Computed values

Within mTASK, Ba1 S1 Se2(100) surface [P-42_1m] (3.5 Å slab) is found to have an ionization potential (IP) of 4.29 eV.

Within revTPSS, Pb4 S1 Se4 Sn1(010) surface [C2/m] (4.3 Å slab) is found to have an ionization potential (IP) of 4.64 eV.

Ag2 Ge1 Hg1 S1 Se3(010) surface [Cm] (16.6 Å slab) was studied in WC, where its ionization potential (IP) equals 5.61 eV.

A sheet of Al2Te5 [C2/m] (1 layer) was studied in r2SCAN+D3(BJ), where its ionization potential (IP) equals 5.14 eV.